Simulation summary

CaMgZn in #189 by r2SCAN → mean Bader effective charge QB of Ca 1.31 e, mean Bader effective charge QB of Mg 1.01 e, mean Bader effective charge QB of Zn -2.32 e
Sr3InP3 in #62 by r2SCAN+rVV10 → mean Bader effective charge QB of Sr 1.43 e, mean Bader effective charge QB of In 0.71 e, mean Bader effective charge QB of P -1.66 e
La2PtGe3 in Fmmm by r2SCAN → mean Bader effective charge QB of La 1.57 e, mean Bader effective charge QB of Pt -1.36 e, mean Bader effective charge QB of Ge -0.59 e
Rb3YSb2Se6 in C2/m by r2SCAN+rVV10 → mean Bader effective charge QB of Rb 0.78 e, mean Bader effective charge QB of Y 1.96 e, mean Bader effective charge QB of Sb 1.09 e, mean Bader effective charge QB of Se -1.08 e
KLiWF6 in #15 by r2SCAN+U → mean Bader effective charge QB of K 0.92 e, mean Bader effective charge QB of Li 0.92 e, mean Bader effective charge QB of W 2.73 e, mean Bader effective charge QB of F -0.76 e
Ca2CuIn3 in #25 by r2SCAN → mean Bader effective charge QB of Ca 1.36 e, mean Bader effective charge QB of Cu -0.63 e, mean Bader effective charge QB of In -0.69 e
CaPt4In in #216 by r2SCAN → mean Bader effective charge QB of Ca 1.43 e, mean Bader effective charge QB of Pt -0.55 e, mean Bader effective charge QB of In 0.76 e
Y6MgSi2S14 in #143 by r2SCAN → mean Bader effective charge QB of Y 2.06 e, mean Bader effective charge QB of Mg 1.69 e, mean Bader effective charge QB of Si 2.72 e, mean Bader effective charge QB of S -1.39 e
Co2Se2ICl in Pmm2 by r2SCAN+rVV10 → mean Bader effective charge QB of Co 0.65 e, mean Bader effective charge QB of Se -0.30 e, mean Bader effective charge QB of I -0.17 e, mean Bader effective charge QB of Cl -0.54 e
C22H28MnN6O10S2 in #2 by r2SCAN+rVV10 → mean Bader effective charge QB of N -1.32 e, mean Bader effective charge QB of H 0.33 e, mean Bader effective charge QB of Mn 1.57 e, mean Bader effective charge QB of C 0.44 e, mean Bader effective charge QB of O -1.29 e, mean Bader effective charge QB of S 0.14 e
Na2MgHfTe4 in #10 by r2SCAN+rVV10 → mean Bader effective charge QB of Na 0.85 e, mean Bader effective charge QB of Mg 1.65 e, mean Bader effective charge QB of Hf 1.91 e, mean Bader effective charge QB of Te -1.31 e
SrCu2OSe in #63 by r2SCAN → mean Bader effective charge QB of Sr 1.53 e, mean Bader effective charge QB of Cu 0.40 e, mean Bader effective charge QB of O -1.39 e, mean Bader effective charge QB of Se -0.95 e
Zr8Ni3Au in #21 by r2SCAN → mean Bader effective charge QB of Zr 0.76 e, mean Bader effective charge QB of Ni -1.40 e, mean Bader effective charge QB of Au -1.92 e
In5Bi2 in C2/m by r2SCAN+rVV10 → mean Bader effective charge QB of In 0.15 e, mean Bader effective charge QB of Bi -0.38 e
Co3NiSb12 in #148 by r2SCAN → mean Bader effective charge QB of Co -0.23 e, mean Bader effective charge QB of Ni -0.26 e, mean Bader effective charge QB of Sb 0.08 e
Ta2Ru5AlB2 in #127 by r2SCAN → mean Bader effective charge QB of Ta 1.49 e, mean Bader effective charge QB of Ru -0.89 e, mean Bader effective charge QB of Al 2.00 e, mean Bader effective charge QB of B -0.26 e